rhombohedral V3Mo2 (R-3m) was studied in PBEsol, where its calculated bandgap energy equals 0.00 eV. orthorhombic ScNi2Pt2Au (Imm2) ((001) biaxial strain, ε = +1.6%) was studied in PBEsol, where its average volume per atom equals 14.9 Å^3/atom. Within PBEsol, TaSi3C4 (Amm2) is found to have a lowest optical phonon frequency at Γ (imaginary shown as negative) of 119.6 cm⁻¹. rhombohedral MgZn6Se5Te2 (R3m) ((0001) biaxial strain, ε = +1.6%) was studied in PBEsol, where its E_strained − E_unstrained equals 3.905 meV/atom and its average in-plane normal stress (+ tensile, − compressive) equals 1.673 GPa. Within PET-OMat-S (machine-learned potential), orthorhombic RbMg3CdP3 (Pmm2) (remark: without LO-TO splitting) is found to have a highest optical phonon frequency at Γ of 345 cm⁻¹. cubic perovskite TlNiF3 was studied in HSE06, where its lattice parameter a equals 4.117 Å, its mass per unit volume equals 7.614 g/cm3, its average nearest-neighbour interatomic distance equals 2.229 Å, its smallest first-neighbour distance of nickel equals 2.059 Å and its distance from Ni to its farthest first-shell neighbor equals 2.059 Å. When TlNiF3 (Pm-3m) is measured, a = 4.1 Å (cubic perovskite, after heat treatment under high pressure). trigonal Nb2TiWC4 (P3m1) was studied in LDA (VWN), where its density of states within about 0.2 eV of the Fermi energy equals 0.557 states/eV per atom. Within r2SCAN, Sc5RhPd4 (P4/mmm) (+2% biaxial strain in the (100) plane, other dimensions held) is found to have a density of states within about 0.2 eV of the Fermi energy of 0.590 states/eV per atom and an average in-plane normal stress (+ tensile, − compressive) of 5.178 GPa. Within r2SCAN, trigonal SnMn2F6 (P-31m) is found to have a ΔE_f of -2.70 eV atom⁻¹. spinel zinc gallate (Fd-3m) was studied in r2SCAN, where its strong-absorption onset (α = 10 μm⁻¹) equals 4.489 eV, its reflectance (589 nm) equals 10.65 %, its real refractive index (589 nm) equals 1.969, its extinction coefficient at 589 nm equals 0.000, its real refractive index (193 nm) equals 2.146 and its extinction coefficient at 193 nm equals 0.364. In the lab, it shows a refractive index of 1.948 (spinel, single crystal, at 600 nm, ellipsometry). Within HSE06, tetragonal TiTaNiAl5 (P4/mmm) (remark: doubtful) is found to have an average volume per atom of 15.3 Å^3/atom. wurtzite aluminum arsenide (uniaxial strain ∥ [0001]: -2%) was studied in PET-MAD-S 1.6 (machine-learned potential), where its E_strained − E_unstrained equals 4.100 meV/atom and its axial stress under uniaxial loading (tensile positive) equals -2.833 GPa. Within PBEsol, Mn2CoPb (F-43m) (on the lattice of Mn2CoGe) is found to have a density of states within about 0.2 eV of the Fermi energy of 0.948 states/eV per atom, a Fermi velocity averaged over the Fermi surface of 1.246 10⁵ m/s, a degree of spin polarisation around E_F of 91.35 %, a G_VRH of 69.16 GPa, an E_VRH of 196.2 GPa and a C11 of 419.7 GPa. trigonal Ti2W2Cu3 (P3m1) (lattice parameters set to Ta2Ti2Cu3 values) was studied in HSE06, where its density of states within about 0.2 eV of the Fermi energy equals 0.723 states/eV per atom. Within LDA, rhombohedral KLiAgAs (R3m) (remark: doubtful: it includes the strain energy of another functional's geometry) is found to have a ΔE_f of -0.40 eV atom⁻¹. orthorhombic CoMn7B4 (Amm2) was studied in PBEsol (remark: doubtful), where its density of states within about 0.4 eV of the Fermi energy equals 1.007 states/eV per atom, its degree of spin polarisation around E_F equals 17.61 % and its max. atomic spin moment m_s equals 1.009 Bohr magnetons. Within r2SCAN, Heusler TiCo2Al (Fm-3m) is found to have a net spin moment of 0.25 μB per atom. Experimentally, it has a saturation moment per atom of 0.175 μB (L2_1). Within HSE06@PBE, zinc-blende gallium nitride is found to have a calculated bandgap energy of 3.02 eV. As measured, it has a band gap of 3.27 eV (zinc-blende, approximate value). NbW3Ni4Ge4 (Pm) (-0.75% biaxial strain in the (001) plane) was studied in r2SCAN, where its average volume per atom equals 13.5 Å^3/atom. monoclinic Cs3NaO8 (C2/m) was studied in SevenNet-l3i5 (machine-learned potential), where its average volume per atom equals 21.5 Å^3/atom. NbSn (Pm-3m) was studied in PBEsol, where its average volume per atom equals 19.1 Å^3/atom. An ultrathin sheet of aluminum monoselenide was studied in r2SCAN (remark: without LO-TO splitting), where its highest optical phonon frequency at Γ equals 461 cm⁻¹. Within r2SCAN, hexagonal CeSeF (P63/mmc) (lattice parameters set to CeSF values) is found to have a density of states within about 0.2 eV of the Fermi energy of 1.711 states/eV per atom, a degree of spin polarisation around E_F of 99.73 % and a max. atomic spin moment m_s of 0.955 Bohr magnetons. Within r²SCAN-L, trigonal Co2Pt (P-3m1) is found to have a density of states within about 0.2 eV of the Fermi energy of 0.832 states/eV per atom, a Fermi velocity averaged over the Fermi surface of 4.002 10⁵ m/s, a degree of spin polarisation around E_F of -61.23 % and a max. atomic spin moment m_s of 1.848 Bohr magnetons.